Computed values

compound	space group	case	theory	remark	result
MnFe5Al4	P4/mmm	-	DFT (PBEsol)	-	density of states N(E) averaged over approximately E$_{F}$ ± 0.2 eV 1.100 states/eV per atom; spin polarization near E$_{F}$ -17.19 %; largest on-site spin moment 1.819 Bohr magnetons
Sr$_{2}$Au$_{4}$AgSn$_{3}$	P-4m2	+2% biaxial strain in the (001) plane	hybrid DFT (HSE06)	-	density of states N(E) averaged over approximately E$_{F}$ ± 0.2 eV 0.296 states/eV per atom; strain energy per atom 3.691 meV/atom; mean in-plane stress σ$_{∥}$ (positive = tensile) 1.219 GPa
Ir$_{3}$AgCu$_{2}$	P3m1	+1% biaxial strain in the (10-10) plane, other dimensions held	DFT (PBEsol)	-	density of states N(E) averaged over approximately E$_{F}$ ± 0.2 eV 0.842 states/eV per atom; strain energy per atom 4.367 meV/atom; mean in-plane stress σ$_{∥}$ (positive = tensile) 5.188 GPa
Cr$_{3}$Al$_{2}$Ga$_{2}$	Cmmm	-	MVS	-	density of states N(E) averaged over approximately E$_{F}$ ± 0.2 eV 0.488 states/eV per atom; spin polarization near E$_{F}$ 10.69 %; largest on-site spin moment 3.309 Bohr magnetons
MnFeGe	Pmmn	at 4 GPa	DFT (r2SCAN)	-	density of states N(E) averaged over approximately E$_{F}$ ± 0.2 eV 0.398 states/eV per atom; spin polarization near E$_{F}$ -37.29 %; largest on-site spin moment 3.260 Bohr magnetons
tetragonal La3AuN3	P4/mmm	-	hybrid DFT (HSE06)	-	density of states N(E) averaged over approximately E$_{F}$ ± 0.2 eV 0.222 states/eV per atom
CoNi$_{7}$	Fm-3m	-	DFT (LDA)	-	density of states N(E) averaged over approximately E$_{F}$ ± 0.2 eV 1.528 states/eV per atom; spin polarization near E$_{F}$ -79.78 %; largest on-site spin moment 1.604 Bohr magnetons
Fe$_{6}$GaIn	P4/mmm	-	LAK	-	density of states N(E) averaged over approximately E$_{F}$ ± 0.2 eV 0.502 states/eV per atom; spin polarization near E$_{F}$ -38.95 %; largest on-site spin moment 2.805 Bohr magnetons
VTe$_{2}$ (vanadium(IV) telluride)	Pnnm	-	PBEsol+SOC	not the ground state	density of states N(E) averaged over approximately E$_{F}$ ± 0.2 eV 0.666 states/eV per atom; largest on-site spin moment 0.817 Bohr magnetons; highest atom-resolved orbital moment m$_{L}$ in absolute value 0.007 Bohr magnetons
CrZrNbN$_{3}$	I4mm	-	DFT (r2SCAN)	-	density of states N(E) averaged over approximately E$_{F}$ ± 0.2 eV 0.361 states/eV per atom; spin polarization near E$_{F}$ 22.28 %; largest on-site spin moment 2.720 Bohr magnetons
Sc$_{4}$RuNi	I422	at 4 GPa	DFT (r2SCAN)	-	density of states N(E) averaged over approximately E$_{F}$ ± 0.2 eV 1.013 states/eV per atom; Hill-averaged shear modulus G$_{H}$ 24.16 GPa; E$_{Hill}$ 67.49 GPa; stiffness matrix element C11 157.2 GPa; stiffness matrix element C12 110.4 GPa; stiffness matrix element C13 64.17 GPa
Fe$_{4}$IrAl$_{5}$	P4/mmm	+1.6% biaxial strain in the (001) plane, other dimensions held	MGGAC	-	density of states N(E) averaged over approximately E$_{F}$ ± 0.2 eV 0.662 states/eV per atom; spin polarization near E$_{F}$ -55.67 %; largest on-site spin moment 2.342 Bohr magnetons
Pd$_{4}$AuIn	C2/m	-	DFT (PBEsol)	-	density of states N(E) averaged over approximately E$_{F}$ ± 0.2 eV 0.484 states/eV per atom
Ni$_{2}$PtAl$_{3}$	P3m1	+0.5% biaxial strain in the (10-10) plane	HLE17	-	density of states N(E) averaged over approximately E$_{F}$ ± 0.2 eV 0.435 states/eV per atom
V$_{6}$O	P-31m	-	DFT (r2SCAN)	-	density of states N(E) averaged over approximately E$_{F}$ ± 0.2 eV 1.352 states/eV per atom
NbMoCr2C2	Pm	-	HSE03	-	density of states N(E) averaged over approximately E$_{F}$ ± 0.2 eV 0.594 states/eV per atom